La5TlSe4 in I4/m
functional: DFT-PBEsol
volume: 28.6 Å³ per atom

MgCd$_{2}$ZnO$_{4}$ (magnesium cadmium zinc oxide) in C2/m, In$_{Cd}$, 1-in-8 replacement
functional: DFT-r2SCAN
cell length a: 10.65 Å
cell parameter along the b axis: 3.162 Å
lattice constant c: 5.482 Å
mean dopant-site bond length (CN = 6): 2.226 Å
relative variation of the volume per atom: 1.103 %

In$_{4}$P$_{3}$As in Pm
functional: DFT-r2SCAN
theoretical largest spacing between adjacent energy levels near the Fermi level: 0.787 eV
theoretical E$_{LUMO}$ − E$_{HOMO}$: 0.787 eV

VCrFeSi (vanadium chromium iron silicide) in F$\bar{4}$3m, (110)-oriented surface, thickness t = 6.0 Å
functional: rMS-RPBEl
remark: doubtful: it includes the strain energy of another functional's geometry
surface energy per unit area: 2.49 J m⁻²